Computed values

Bis(ethylcyclopentadienyl)ruthenium adsorbed on TiN(111), with a full layer of F in the places of the next N (0.93 nm² cell) was studied in r2SCAN+rVV10 (remark: not checked against measurements), where its molecular ΔE_ads (negative for binding) equals -0.76 eV.
Within r2SCAN+rVV10, H2 adsorbed on amorphous TiO2 with 4.1 OH per nm² after the reaction O-H* + Ru(EtCp)(NC4H4) → O-Ru(EtCp)* + pyrrole (1.46 nm² periodic slab model) (remark: not checked against measurements; one patch of a glass that a learned potential made) is found to have a molecular ΔE_ads (negative for binding) of -0.29 eV.
The reaction MoO2Cl2 → MoO2Cl* + Cl* on bare β-Mo2N(001) (1.44 nm² cell) was studied in optB88-vdW//r2SCAN+rVV10 (remark: not checked against measurements; its electronic state is in doubt; r2SCAN+rVV10's magnetism here may be an artefact; the slab has a lower form), where its final-state energy with products adsorbed, relative to reactants at infinite separation equals -4.82 eV.
Within transition-state theory on HSE06-D3(BJ)//r2SCAN+rVV10, MoO2Cl2 adsorbed on a full inhibitor layer of butylphosphonic acid (bound by BuPO3H2 → PC4H10O3* + H*; 2.8 per nm²), less one molecule per cell, on native cobalt oxide, modelled as wurtzite CoO(0001) with 5.7 bridging OH/nm² (A = 1.40 nm², P = 10 Pa) (remark: not checked against measurements; with estimated vibrations) is found to have a log10(equilibrium coverage) of the molecularly adsorbed species at 400 °C, as a fraction of sites and with reactions neglected of 0.0.
Within r2SCAN+rVV10, the reaction O-H* + InCp → O-In* + CpH (InCp = (cyclopentadienyl)indium) at a full inhibitor layer of aniline (bound by aniline + OH* → C6H6N* + H2O; 4.5 per nm²), less one molecule per cell, on amorphous Al2O3 with 7.2×10¹⁴ OH/cm² (1.11 nm² periodic slab model) (remark: one patch of a glass that a learned potential made; the slab has a lower form) is found to have a transition-state Bader charge of the reacting O atom of -1.58 e, a transition-state Bader charge of the reacting H atom of 0.48 e, a transition-state Bader charge of the reacting In atom of 0.73 e and a transition-state Bader charge of the reacting C atom of -0.24 e.
Within transition-state theory on rev-vdW-DF2//r2SCAN+rVV10, the reaction [C2H3O2]* + CoCp(CO)2 → [C2H3O2]Co(C5H5)(CO)* + CO (CoCp(CO)2 = dicarbonyl(cyclopentadienyl)cobalt) at a full inhibitor layer of acetic acid (bound by AcOH + OH* → C2H3O2* + H2O; 3.4 per nm²) on amorphous SiO2 with 4.1×10¹⁴ OH/cm² (A = 1.45 nm², P = 10 Pa) (remark: not checked against measurements; an unconfirmed saddle; one patch of a glass that a learned potential made; the slab has a lower form; with estimated vibrations) is found to have an Arrhenius E_a of the reaction from the adsorbed state at 250 °C of 1.85 eV, a log10 of the first-order rate constant for reaction of the adsorbed species, in s⁻¹, at 250 °C of -5.0, a lg(k_rev/s⁻¹), T = 250 °C of 11.8 and a lg of the reactive collision probability at the surface at 250 °C of -18.5.
Within transition-state theory on r2SCAN+rVV10, the reaction N-H* + Ru(EtCp)2 → N-Ru(EtCp)* + EtCpH (Ru(EtCp)2 = bis(ethylcyclopentadienyl)ruthenium) at a full inhibitor layer of 1,2-ethanedithiol (bound by ethanedithiol + NH2* → C2H5S2* + NH3; 3.4 per nm²), less one molecule per cell, on amorphous Si3N4 with 4.3 NH2 and 4.3 NH per nm² (1.16 nm² cell, gas at 10 Pa) (remark: not checked against measurements; a lower path may exist; an unconfirmed saddle; its edge-sharing tetrahedra may be unusually reactive; one patch of a glass that a learned potential made; the reference layer relaxed to a lower form; the separated products may be too high; the slab has a lower form; with estimated vibrations) is found to have a log10(net TOF / s⁻¹) at 150 °C, without competing reactions of -25.8, a log10(net TOF / s⁻¹) at 250 °C, without competing reactions of -21.1 and a log10(net TOF / s⁻¹) at 350 °C, without competing reactions of -18.0.
Within transition-state theory on r2SCAN+rVV10, the reaction Hf(NMe2)4 → Hf(NMe2)3* + NMe2* (Hf(NMe2)4 = tetrakis(dimethylamido)hafnium) at a full inhibitor layer of aniline (bound by aniline → C6H6N* + H*; 1.7 per nm²), less one molecule per cell, on bare amorphous HfO2 surface (A = 1.19 nm², P = 10 Pa) (remark: not checked against measurements; from a constrained structure, not a true saddle; one patch of a glass that a learned potential made; other bonds change too; the constraint may raise the top; the reference layer relaxed to a lower form; with estimated vibrations) is found to have a log10(net TOF / s⁻¹) at 150 °C, without competing reactions of 0.6, a log10(net TOF / s⁻¹) at 250 °C, without competing reactions of 3.0 and a log10(net TOF / s⁻¹) at 350 °C, without competing reactions of 3.9.
The reaction [C4H9S]* + Ru(tmm)(CO)3 → [C4H9S]Ru(tmm)(CO)2* + CO (Ru(tmm)(CO)3 = tricarbonyl(trimethylenemethane)ruthenium) at a full inhibitor layer of butanethiol (bound by BuSH + OH* → C4H9S* + H2O; 4.1 per nm²) on amorphous MoO3 slab with a surface OH density of 4.1 per nm², modeling the native oxide on molybdenum (A = 1.46 nm², P = 10 Pa) was studied in transition-state theory on rev-vdW-DF2//r2SCAN+rVV10 (remark: not checked against measurements; from a constrained structure, not a true saddle; one patch of a glass that a learned potential made; with estimated vibrations), where its log10(net TOF / s⁻¹) at 150 °C, without competing reactions equals -21.1, its log10(net TOF / s⁻¹) at 250 °C, without competing reactions equals -17.0 and its log10(net TOF / s⁻¹) at 350 °C, without competing reactions equals -14.2.
The reaction [C5H15N2Si]* + Hf(NMe2)4 → NMe2* + [C5H15N2Si]Hf(NMe2)3* (Hf(NMe2)4 = tetrakis(dimethylamido)hafnium) at a full inhibitor layer of tris(dimethylamino)(methyl)silane (bound by SiMe(NMe2)3 → SiC5H15N2* + C2H6N*; 1.3 per nm²) on bare W(110) (1.48 nm² cell, gas at 10 Pa) was studied in transition-state theory on r2SCAN+rVV10 (remark: not checked against measurements; from a constrained structure, not a true saddle; with estimated vibrations), where its log10 of the forward prefactor in s⁻¹ at 250 °C, with the adsorbed state as the initial state equals 8.5 and its log10 of the first-order rate constant for reaction of the adsorbed species, in s⁻¹, at 250 °C equals -26.2.
Within r2SCAN+rVV10, the reaction HfCp(NMe2)3 → C11H22HfN3* + H* (by C-H scission; HfCp(NMe2)3 = (cyclopentadienyl)tris(dimethylamido)hafnium) at a full inhibitor layer of butyl(dimethylamino)dimethylsilane (bound by SiMe2(nBu)(NMe2) → SiC8H20N* + ½ H2; 1.9 per nm²) on bare Ru(0001) surface (1.57 nm² periodic slab model) (remark: the inhibitors move aside, over an unknown barrier) is found to have a transition-state Bader charge of the reacting Ru atom of -0.06 e, a transition-state Bader charge of the reacting C atom of 0.40 e and a transition-state Bader charge of the reacting H atom of -0.17 e.
The initial uptake of bis(ethylcyclopentadienyl)ruthenium with no inhibitor on θ-TaN(0001), with a full layer of NH in the places of the next N versus methylated amorphous SiO2 (a model of SiOCH), with 2.8 Si-CH3 and 1.4 OH per nm² (precursor pressure of 10 Pa) was studied in transition-state theory on rev-vdW-DF2//r2SCAN+rVV10 (no better than guessing on published processes) (remark: this method missed its lab check on sticking probabilities; first steps on ideal surfaces, not a film's selectivity; one patch of a glass that a learned potential made; the limits are for a further step that takes 1 s or no time; the slab may have a lower form; this approach missed its lab check on selectivity; uptake on SiOCH may be too high), where its lower limit of log10 of the uptake rate on NH-covered TaN over that on SiOCH (150 °C) equals -13.8 and its upper limit of log10 of the uptake rate on NH-covered TaN over that on SiOCH (150 °C) equals -10.9.
Within r2SCAN+rVV10, the reaction Ru(C5H5)Et(CO)* + H2 → Ru(C5H5)Et(CO)(H2) (which leaves the surface, with the co-reactant's H-H bond parted) on AlN(0001), with NH2 on three in four of the top Al atoms and NH3 on the rest, carrying the product of RuCpEt(CO)2 → Ru(C5H5)Et(CO)* + CO (1.00 nm² periodic slab model) (remark: the polar slab has an unscreened field; the precursor's own reaction is doubtful) is found to have a transition-state Bader charge of the reacting N atom of -1.52 e and a transition-state Bader charge of the reacting Ru atom of 0.77 e.
Within r2SCAN+rVV10, the reaction C5H7O2* + H* → Hacac at a full inhibitor layer of acetylacetone (enol) (bound by Hacac + OH* → C5H7O2* + H2O; 2.5 per nm²) on amorphous RuO2 film on Ru(0001) bearing 3.8 OH/nm² (model of the native oxide on Ru) (1.57 nm² periodic slab model) (remark: a structure isn't fully relaxed; its electronic state is in doubt; one patch of a glass that a learned potential made; other bonds change too) is found to have a d_TS(H–O) of the bond formed in the reaction of 1.22 Å, an O–H separation at the saddle point for the bond that breaks of 1.20 Å, a smallest of the 3 scissile oxygen–ruthenium bond distances at the transition state of 2.14 Å, a longest of the 3 scissile O–Ru bond lengths in the TS geometry of 3.58 Å, a lower bound on the magnitude of the imaginary vibrational frequency at the transition state of 983 cm⁻¹ and a zero-point energy change from the reactant state to the transition state of -0.18 eV.
The reaction [C4H9S]* + Ru(tmm)(CO)3 → [C4H9S]Ru(tmm)(CO)2* + CO (Ru(tmm)(CO)3 = tricarbonyl(trimethylenemethane)ruthenium) at a full inhibitor layer of butanethiol (bound by BuSH + OH* → C4H9S* + H2O; 5.8 per nm²), less one molecule per cell, on OH-terminated hexagonal La2O3(0001) at a coverage of 10.0 OH nm⁻² (1.20 nm² periodic slab model) was studied in r2SCAN+rVV10 (remark: a spectator ligand has slipped on or left its metal; an unconfirmed saddle; other bonds change too; the slab has a lower form; the surface has many forms, and lower ones may exist), where its r‡(Ru–S) for the reacting atoms equals 2.51 Å and its r‡(Ru–C) for the reacting atoms equals 2.73 Å.
Within optB88-vdW//r2SCAN+rVV10, the reaction Al(iBu)3 → C12H26Al* + H* (by C-H scission; Al(iBu)3 = triisobutylaluminium) at a full inhibitor layer of aniline (bound by aniline → C6H6N* + ½ H2; 2.6 per nm²) on bare Mo(110) surface (1.54 nm² periodic slab model) (remark: not checked against measurements; from a constrained structure, not a true saddle) is found to have an energy of the transition state with respect to the separated reactants of 2.06 eV, a ΔE‡ (from the adsorbed state) of 3.38 eV and a ΔE_TS = E_TS(with inhibitor) − E_TS(without inhibitor), best site on each surface of 4.12 eV.
Within r2SCAN+rVV10, MoO2Cl2 adsorbed on a full inhibitor layer of (dimethylamino)trimethylsilane (bound by SiMe3(NMe2) → SiC4H12N* + CH3*; 1.1 per nm²) on bare W-terminated (0001) WC (0.88 nm² periodic slab model) (remark: not checked against measurements) is found to have a molecular ΔE_ads (negative for binding) of -3.73 eV.
Within rev-vdW-DF2//r2SCAN+rVV10, a full inhibitor layer of (dimethylamino)trimethylsilane (bound by SiMe3(NMe2) → SiC5H14N* + ½ H2) on distorted bare cubic TaN(100) surface (supercell area 1.54 nm², surface density 1.9 molecules per nm²) (remark: r2SCAN+rVV10 missed its lab check on layers' densities and losses; its electronic state is in doubt) is found to have a total reaction energy of the layer divided by its number of molecules of -1.47 eV.
The reaction Ru(cymene)(C6H7)* + H2 → Ru(C6H7)(H2)* + cymene (with the co-reactant's H-H bond parted) on Cu2O(100) with 5.6 bridging OH per nm² (a model of copper's native oxide), carrying the product of Ru(cymene)(chd) → C16H21Ru* + H* (by C-H scission, and then H2O leaves to the gas, taking the surface's OH with it) (A = 1.43 nm², P = 10 Pa) was studied in transition-state theory on rev-vdW-DF2//r2SCAN+rVV10 (remark: not checked against measurements; a lower path may exist; from a constrained structure, not a true saddle; the precursor's own reaction is doubtful; with estimated vibrations), where its lg of the reactive collision probability at the surface at 250 °C equals -16.5.
Within r2SCAN+rVV10, RuO4 adsorbed on bare Cu(110) surface (1.08 nm² periodic slab model) is found to have a shortest distance from the molecule's O to the surface's Cu of 1.85 Å, a shortest distance from the molecule's Ru to the surface's Cu of 2.67 Å, a max. Δd/d_0 of the molecule's Ru-O bonds on adsorption of 18 % and a net charge of the adsorbed molecule by Bader charge analysis of -2.66 e.
MoCl5 adsorbed on a full inhibitor layer of butanethiol (bound by BuSH → C4H9S* + ½ H2; 6.5 per nm²), less one molecule per cell, on clean NiAl(110) surface (0.92 nm² periodic slab model) was studied in rev-vdW-DF2//r2SCAN+rVV10 (remark: not checked against measurements; the adsorbed precursor is ionized, so this holds only at about one per cell; the reference layer relaxed to a lower form), where its molecular ΔE_ads (negative for binding) equals -1.32 eV.
B2H6 adsorbed on hydrogen-passivated Si0.5Ge0.5(100)-(2×1) surface with a single H on every dimer atom (A = 1.22 nm², P = 10 Pa) was studied in transition-state theory on optB88-vdW//r2SCAN+rVV10 (remark: not checked against measurements; one random arrangement of the alloy), where its log10(equilibrium coverage) of the molecularly adsorbed species at 250 °C, as a fraction of sites and with reactions neglected equals -8.0.
Within optB88-vdW//r2SCAN+rVV10, the reaction O-H* + Ru(EtCp)2 → O-Ru(EtCp)* + EtCpH (Ru(EtCp)2 = bis(ethylcyclopentadienyl)ruthenium) on hydroxylated wurtzite ZnO(0001), with 5.6 bridging OH per nm² (1.08 nm² cell) (remark: not checked against measurements; the polar slab has an unscreened field) is found to have a final-state energy with products adsorbed, relative to reactants at infinite separation of 0.01 eV, a ΔE, separated reactants → separated products of 1.14 eV and a desorption energy of the gaseous by-product of 1.13 eV.
The reaction N-H* + Hf(NEtMe)4 → N-Hf(NEtMe)3* + HNEtMe (Hf(NEtMe)4 = tetrakis(ethylmethylamido)hafnium) on Si(100)-2×1 fully covered by H–Si–Si–NH2 dimers with the same orientation along the row (1.18 nm² periodic slab model) was studied in HSE06-D3(BJ)//r2SCAN+rVV10 (remark: r2SCAN+rVV10 missed its lab check on barriers; crowded by its periodic images), where its ΔE‡ (from the adsorbed state) equals 0.32 eV and its energy of the transition state with respect to the separated reactants equals -0.72 eV.